Computed values

zero-bias (short-circuit) wurtzite Al₀.₆₇Sc₀.₃₃N(0001) capacitor with two MoO₂-terminated SrMoO₃(001) contacts, 8 cation planes thick, ordered alloy with zigzag chains of the rarer cation, cubic perovskite SrMoO3 strained to fit the film, single domain, polarity named as it started, at the interface that the polarization points away from; r2SCAN+rVV10 (remark: not checked against measurements; the film didn't stay uniform, so its phase and any polarization are only the starting ones; an electrode reconstructed; an interface reacted); areal density of Sc(film)–O(electrode) contacts 4.8 per nm²; closest Sc(film)···O(electrode) contact 2.05 Å; average Sc(film)–O(electrode) contact distance 2.36 Å; areal density of N(film)–Sr(electrode) contacts 2.4 per nm²; closest N(film)···Sr(electrode) contact 2.86 Å; average N(film)–Sr(electrode) contact distance 2.91 Å
gaseous NCl2Br⁻, doublet, much stretched, anion of: bromodichloroamine; ωB97X-D3(BJ); Hirshfeld partial charge on nitrogen -0.14 e; Hirshfeld partial charge on each chlorine atom -0.09 e; Hirshfeld partial charge on bromine -0.69 e; Hirshfeld atomic spin population of nitrogen 0.60; integrated spin density on each Cl atom (Hirshfeld partitioning) 0.08; Hirshfeld atomic spin population of bromine 0.25
the reaction IrH(PF3)4* → IrH(PF3)3* + PF3* on Si-terminated IrSi(011) (axes b < a < c); r2SCAN+rVV10//rev-vdW-DF2 (remark: the same calculation in rev-vdW-DF2 missed its lab check; no saddle, as the path falls straight to the products); E_max(proposed path) − E(adsorbed reactant) 0.38 eV; energy of the highest point on the proposed path relative to the gas-phase reactant -0.87 eV
Al substituting for In, with extra H, close to the interface of amorphous Al₂O₃ with bixbyite-type In₂O₃(001), depth into In₂O₃ (bixbyite) from interface 1: 6.6 Å; HISS (remark: one site in one model; its depth differs with its charge; not checked against measurements); energy released on binding a free H atom, with the defect in charge state +2 both before and after 3.43 eV; hydrogen binding energy relative to the gas-phase atom (Fermi level at the valence-band maximum of In₂O₃ in the bixbyite structure, positive if favourable) 5.40 eV
amorphous phase of In-Ga-Zn-O with 1:3:6 cation stoichiometry, Zn atom (bonded to 4 O; 3.39 Å from the defect) at an O vacancy (charge 0; the missing O was bonded to 4 Zn; nearest metals Zn at 1.6 Å, Zn at 1.7 Å, Zn at 1.8 Å, Zn at 1.9 Å and Zn at 2.7 Å); r2SCAN (remark: not checked against measurements; a learned potential made the glass; with the core hole its sign may differ); initial-state zinc 1s core-electron binding energy minus its mean value in the film without defects 0.28 eV; initial-state contribution to the Zn 1s binding energy shift, referenced to the same atom with no defect present 0.03 eV
an adlayer of CO on Ru(10-15), 1.35 nm² cell; optB88-vdW//rev-vdW-DF2 (remark: the surface itself rearranges; a forced packing, past saturation); integral adsorption energy per adsorbate at 18.5 nm⁻² (negative if bound) -1.07 eV
the gas-phase ion-pair formation e⁻ + BBrI → BBr⁺ + I⁻ + e⁻; CCSD(T)//ωB97X-D3(BJ) (remark: not checked against measurements); 0 K thermochemical limit for the reaction 8.59 eV
Cu₂O(100) surface bearing 5.6 bridging OH groups per nm², representing the native oxide of copper, reaction OH* + aniline → NHPh* + H2O, 1.43 nm² supercell; r2SCAN+rVV10; dTS(H–O) of the bond formed in the reaction 1.15 Å; dTS(Cu–N) of the bond formed in the reaction 1.93 Å; dTS(N–H) of the bond cleaved in the reaction 1.35 Å; Cu-O interatomic distance at the TS geometry (shorter of two bonds broken in the reaction) 2.05 Å; longer of the two scissile Cu–O bond lengths in the TS geometry 3.44 Å; lower bound on ν_imag of the transition state 461 cm⁻¹
α-cristobalite SiO2(101) with 4.9 single silanols per nm², reaction O-WCl4* + AlHMe2 → O-WHCl3* + AlMe2Cl (ligand swap with a co-reactant; following O-H* + WCl5 → O-WCl4* + HCl; the grafted W is bonded to one O and one OH of the surface), 1.63 nm² cell; r2SCAN+rVV10; transition-state Bader charge of the reacting W atom 2.31 e; transition-state Bader charge of the reacting Cl atom -0.56 e; transition-state Bader charge of the reacting Al atom 2.37 e; transition-state Bader charge of the reacting H atom -0.44 e
low-density a-InGaZnO₄ model with ρ = 5.24 g·cm⁻³, O atom (bonded to 2 In and 1 Zn; 2.82 Å from the defect) at interstitial H (charge +1; as a hydroxyl; nearest metals Ga at 2.5 Å, Zn at 2.7 Å, In at 2.9 Å, Ga at 3.0 Å and In at 3.0 Å); r2SCAN (remark: not checked against measurements; a learned potential made the glass; without the cell's charged background, about 0.2 eV higher per unit of positive charge; with the core hole its sign may differ); initial-state oxygen 1s core-electron binding energy minus its mean value in the film without defects -0.10 eV; initial-state contribution to the O 1s binding energy shift, referenced to the same atom with no defect present 0.14 eV
Cu (Fm-3m), Cu migration by the vacancy mechanism, self-diffusion; r2SCAN; defect-induced volume change upon relaxation, lowest-energy state -3.7 Å3; V_rel (saddle point) -2.0 Å3
amorphous HfO₂ with 6.7 OH/nm², reaction C6H13S* → C6H12 + S* + H* at a full inhibitor layer of hexanethiol (bound by HexSH + OH* → C6H13S* + H2O; 4.2 per nm²), 1.19 nm² supercell; rev-vdW-DF2//r2SCAN+rVV10 (remark: r2SCAN+rVV10 missed its lab check on layers' densities and losses; one patch of a glass that a learned potential made); energy barrier 2.11 eV; ΔEr (products adsorbed on the surface) 1.04 eV; reaction energy with products at infinite separation 1.90 eV; E_des of the gaseous product 0.86 eV